Within SevenNet-0 (machine-learned potential), TiSn7O16 (#5) is found to have an energy relative to the composition-weighted average of TiO2 and SnO2 in their Pbcn forms of 8.844 meV per atom.